Relaxed structures from a DFT study of the ligand transfer F* + BCl3 → Cl* + BFCl2, which hands Cl to a top Hf atom (originally bonded to 5 F and 3 O; already with 2 Cl in place of as many F; already 2.8 Å from its original site) on fluorinated monoclinic HfO2(-111), with 18.3 F per nm²

They can include metastable forms and reference structures, such as a clean host or a free molecule. Learned potentials proposed many of the starting structures, and made any amorphous part.

A slab (BCl5F46Hf36O48), relaxed in r2SCAN+rVV10 with the first 48 atoms held:
136
Lattice="11.8704 0 0 -4.9449 11.0328 0 0 0 27.5" pbc="T T F"
F 9.338 1.95 6.002
F 3.736 5.632 6
F -1.868 9.308 6
F 6.496 1.331 6.55
F 0.893 5.012 6.549
F 7.156 8.689 6.55
F 2.478 2.904 6.79
F 8.741 6.584 6.793
F 3.136 10.257 6.793
F -0.059 2.375 6.91
F 6.208 6.051 6.912
F 0.603 9.726 6.913
F 7.902 3.656 7.112
F 2.297 7.333 7.113
F -3.308 11.009 7.113
F 10.588 0.273 7.436
F 4.982 3.952 7.436
F -0.624 7.63 7.437
O 4.238 0.622 7.831
Hf 9.644 2.478 7.787
O -1.368 4.301 7.831
Hf 4.039 6.155 7.787
O 4.898 7.978 7.832
Hf -1.566 9.832 7.786
Hf 6.326 0.195 8.047
Hf 0.721 3.875 8.045
Hf 6.986 7.552 8.046
Hf 3.796 2.488 8.232
Hf -1.809 6.166 8.234
Hf 4.457 9.844 8.233
F 8.348 0.873 8.5
F 2.743 4.551 8.499
F -2.862 8.229 8.502
Hf 0.484 0.349 8.714
Hf 6.749 4.027 8.713
Hf 1.143 7.705 8.713
F 1.806 2.053 8.871
O 5.873 2.157 8.941
F 8.072 5.729 8.873
O 0.267 5.835 8.941
F 2.467 9.407 8.875
O 6.533 9.512 8.942
O -0.677 2.062 9.205
O 5.588 5.74 9.205
O -0.017 9.419 9.206
O 8.494 3.226 9.455
O 2.889 6.904 9.455
O -2.716 10.583 9.456
O 3.792 2.904 10.186
O -1.797 6.584 10.17
O 4.482 10.287 10.17
O 6.589 0.215 10.488
O 0.985 3.828 10.47
O 7.279 7.559 10.483
O 0.223 0.265 10.798
O 6.478 3.935 10.823
O 0.865 7.622 10.806
Hf 5.487 1.99 11.111
Hf -0.082 5.642 11.094
Hf 6.14 9.328 11.1
Hf -0.29 2.299 11.242
O 4.88 7.764 11.216
O 4.198 0.425 11.307
O -1.378 4.089 11.324
Hf 5.984 5.992 11.312
Hf 0.383 9.664 11.28
Hf 8.529 3.51 11.529
Hf 2.929 7.116 11.499
Hf -2.675 10.849 11.494
O 9.637 1.704 11.557
O 4.058 5.332 11.563
O -1.58 9.059 11.567
Hf 8.368 0.126 11.726
Hf -2.851 7.456 11.709
Hf 2.731 3.795 11.775
O 2.452 9.204 11.945
O 8.021 5.556 12.028
O 1.727 1.831 12.093
O 1.661 5.573 12.2
O 7.238 1.909 12.328
O -3.962 9.284 12.297
O -1.142 6.548 12.631
O 4.381 2.817 12.683
O 5.144 10.238 12.666
F -0.303 2.491 13.332
O 0.48 9.942 13.314
O 6 6.319 13.376
O 3.426 7.455 13.523
O 8.663 3.692 13.595
O -2.312 10.953 13.795
O 3.046 11.008 13.846
O -3.214 7.286 13.873
O 2.333 3.656 13.991
Hf 2.228 9.104 14.029
F 6.232 3.834 14.064
F 0.915 7.419 14.052
Hf 7.732 5.405 14.199
Hf 1.364 1.693 14.264
F 0.035 4.998 14.323
O 0.239 0.011 14.433
F 5.557 1.364 14.521
Hf 7.849 2.039 14.51
F 6.286 8.631 14.541
Hf -3.501 9.287 14.467
Hf 4.335 3.289 14.646
Hf -1.114 6.842 14.595
Hf 5.202 10.754 14.659
Hf 4.841 7.047 14.95
O -1.453 8.795 14.905
O 9.643 1.532 14.992
O 4.007 5.216 15.028
Hf -0.577 10.646 14.977
Hf 1.855 5.464 15.149
F 3.966 9.147 15.226
F 3.231 1.685 15.377
F -2.435 5.595 15.476
F 1.198 9.723 15.688
F 6.593 6.119 15.75
F 0.651 2.347 15.882
F 7.73 3.716 15.912
F 2.765 7.151 15.903
F 0.207 6.504 16.151
F -3.718 9.182 16.338
F 7.229 1.379 16.358
F 5.237 3.106 16.458
F 1.978 4.464 16.709
F 5.625 10.205 16.682
F -0.948 10.747 16.824
F 5.228 7.907 16.9
B 5.193 9.178 17.708
Hf 6.935 2.902 17.857
Cl 3.499 9.549 18.171
Cl 9.126 2.648 18.554
Cl 6.398 5.015 18.655
Cl 6.399 9.08 18.994
Cl 5.749 1.461 19.203
